{"compound": "PtAsCu6", "space_group": "Fm-3m", "system": "Pd_Pt center, 1 in every 4 substituted", "method": "PET-OMat-S (machine-learned potential)", "substitution energy [eV]": 0.20}
{"compound": "sodium metasilicate", "space_group": "Cmc21", "system": "neutral v_O center (4-fold site), cell size N_atoms = 36", "method": "HSE06@PBE", "calculated widest gap near the Fermi level [eV]": 4.628, "calculated gap between filled and empty levels [eV]": 4.628}
{"compound": "Hf3MoW2N6", "space_group": "P3", "method": "DFT-PBEsol", "remark": "doubtful: it includes the strain energy of another functional's geometry", "formation energy [eV per atom]": -1.20}
{"compound": "ordered Cd0.5Hg0.5S", "space_group": "P3m1", "system": "(11-20)-oriented surface, 6.2 Å thick", "method": "PW91", "surface energy [J/m²]": 0.31}
{"compound": "GaAlSbAs", "space_group": "I212121", "method": "DFT (LDA)", "bulk modulus [GPa]": 64}
{"compound": "SrAlGe", "space_group": "P-6m2", "system": "(11-20)-oriented surface, 8.7 Å thick", "method": "DFT-r2SCAN", "density of states within about 0.2 eV of the Fermi level [states/eV per atom]": 0.456}
{"compound": "Pb2SnS2Se", "space_group": "P3m1", "method": "DFT-PBE", "bulk modulus [GPa]": 41}
{"compound": "ordered AlP0.4As0.6", "space_group": "R3m", "system": "neutral Al_P center (site 2 of 2), cell size N_atoms = 70", "method": "DFT-PBE", "net spin moment of the cell [μB]": 2, "largest spin moment on one atom [μB]": 0.239}
{"compound": "Cd5HgS3Te2Se", "space_group": "Pm", "method": "mBJ", "hole mass (harmonic mean over directions) [m_e]": 0.401}
{"compound": "HfTi2N3", "space_group": "I4/mmm", "system": "(110) surface, 8.7 Å film", "method": "DFT-PBEsol", "density of states within about 0.2 eV of the Fermi level [states/eV per atom]": 0.463}
{"compound": "BiSbSeTe2", "space_group": "C2/m", "system": "2D sheet, number of layers: 2", "method": "HSE06@PBE", "calculated band gap [eV]": 0.70}
{"compound": "MnNbC2", "space_group": "P63/mmc", "system": "(10-10)-oriented surface, 4.9 Å thick", "method": "DFT-PBEsol", "remark": "doubtful", "mean distance to the nearest neighbour [Å]": 1.989, "distance between the film's outermost nuclei [Å]": 3.510, "shortest distance between two atoms [Å]": 1.938}
{"compound": "M-type lutetium tantalate", "system": "neutral v_Ta center, cell size N_atoms = 24", "method": "DFT-PBEsol", "net spin moment of the cell [μB]": 5, "largest spin moment on one atom [μB]": 1.070}
{"compound": "KAg2SbS4", "space_group": "I-42m", "method": "DFT-HSE06", "remark": "doubtful", "calculated widest gap near the Fermi level [eV]": 1.636}
{"compound": "wurtzite indium phosphide", "space_group": "P63mc", "system": "(10-10)-oriented surface, 14.5 Å thick", "method": "Vashishta (force field)", "surface energy [J/m²]": 0.50, "experimental value": "InP (F-43m): surface energy 0.86 J/m² ((110) face, fracture surface energy)"}
{"compound": "In5P3Bi2", "space_group": "I-4m2", "system": "(100)-oriented surface, 8.8 Å thick", "method": "DFT-PBEsol", "mean distance to the nearest neighbour [Å]": 2.611, "distance between the film's outermost nuclei [Å]": 8.233, "shortest distance between two atoms [Å]": 2.515}